Within r²SCAN+rVV10, Al substituting for B in CuBO2 [I-42d] (1 in 10) is found to have a ΔE_sub of -1.80 eV.

MnPdPt3Zn3 [Pmmm] was studied in r²SCAN, where its net spin moment equals 0.58 Bohr magnetons per atom.

a (100)-oriented YPd₂Ga surface [Pnma] (10.9 Å thick film) was studied in PET-OMAD-S (machine-learned potential), where its surface energy σ equals 1.53 J/m².

a (101)-oriented Ti₂Ru₃Al surface [P4/mmm] (8.6 Å thick film) was studied in r²SCAN, where its surface energy σ equals 3.04 J/m².